First-principles data

Task: estimate the GFN1-xTB (tight binding) result for trigonal SnSiGe2 (space group P3m1) (+2.4% uniaxial strain along [11-20]).
Answer: energy relative to the unstrained cell 3.291 meV/atom and uniaxial stress, positive in tension 1.560 GPa